Calculated properties

| Compound | Space group | Case | Method | Remark | Result |
|---|---|---|---|---|---|
| In-Ga-O in the amorphous phase (In:Ga at. ratio 2:1) | - | O atom (bonded to 2 In and 1 Ga; 3.85 Å from the defect) at interstitial H (charge -1; as a hydroxyl; nearest metals Ga at 2.3 Å, In at 2.6 Å, Ga at 2.7 Å, In at 3.0 Å and Ga at 3.5 Å) | LAK on r2SCAN geometries | such values missed their lab check; a learned potential made the glass; it may ionize in a larger cell; metals trap two of the electrons, and in HSE06 such forms are almost never as stable as charge +1; includes a lasting rearrangement of the glass | C_Q (e²qQ/h) of ¹⁷O 5.01 MHz |
| Al3Zr | Pm-3m | Zr on Al's site paired with one Al vacancy | RPBE | the same calculation in r2SCAN missed its lab check on diffusion in compounds | effective defect formation energy in the stoichiometric compound at 300 °C 1.37 eV |
| [HfCl(H₂O)₇]³⁺(aq) | - | spin singlet, dodecahedral coordination | ωB97M-V/SMD//B3LYP-D4 with no outer waters | - | Wiberg bond order of the Hf–Cl bond 0.81; smallest Hf–O(water) Wiberg bond index (WBI) 0.36; maximum Hf–OH₂ Wiberg bond index 0.44 |
| the reaction Si3H8* + F* → SiH3SiH2SiH2* + HF* on Ru/Si-terminated CsCl-type RuSi(110) | - | - | optB88-vdW//rev-vdW-DF2 | not checked against measurements; an adsorbate has partly split | reaction energy relative to isolated adsorbed species, without coadsorbate interactions 1.15 eV |
| a single Cu adatom at a B step (with a triangular microfacet) of Ru(0001) | - | - | transition-state theory on RPBE with PBEsol's prefactor | the same calculation in r2SCAN+rVV10 missed its lab check on barriers | per-path rate constant for adatom hopping on the terrace at 25 °C 3.3e+10 s⁻¹; per-path rate constant for adatom hopping on the terrace at 100 °C 7.6e+10 s⁻¹ |
| bare Pnma-NiSi(010) (shortest cell edge along b) | - | C atom (in C4H10AlO; bonded to 3 H and Al) of reacted AlMe2(OiPr) (split into C4H10AlO (on Ni and Si) and CH3 (on Si)), adsorption density 0.44 nm⁻² | r2SCAN on r2SCAN+rVV10 geometries | the thin slab distorts; the surface is metastable, as it has a lower form; other products may be lower | ground-state Bader charge of C -0.71 e; Bader charge of C with the core hole (hole charge included) -1.34 e; extra electrons in the adsorbate's Bader volumes with the core hole relative to the ground state (overestimate of charge transfer) 0.48 |
| bixbyite diindium trioxide | Ia3̄ | F–vacancy defect pair (F_O–V_In), charge -1, spin 1/2, on the In site with 6 O at a mean 2.19 Å, about C1 symmetry, nucleus: O with 4 In at 2.17 to 2.26 Å, 2.66 Å from the atom with the most spin | PBEsol on HSE06 geometries | this charge is never the stable one | isotropic part of the ¹⁷O hyperfine tensor -6.81 MHz; ¹⁷O anisotropic hfi parameter (A∥ − a)/2 -17.3 MHz; nuclear quadrupole coupling constant of ¹⁷O -1.11 MHz; Voronoi atomic spin population ρ 0.106 electrons |
| Si–O bond cleavage in SiF₃-OSiH₃ (a cluster model of SiO₂) by F⁻ in aqueous solution | - | 3 additional explicit water molecules, 1 M etchant, associative mechanism | PBE0-D3(BJ)/SMD//B3LYP-D4 | this method missed its lab check; no saddle was found, so a constrained structure stands in for it; in ωB97M-V/SMD it lies below a neighboring minimum, so is no barrier from that side | Gibbs energy of activation Δ‡G for TS1 measured from the isolated reactants (formation of the Si-F bond, 25 °C) 30.9 kJ/mol |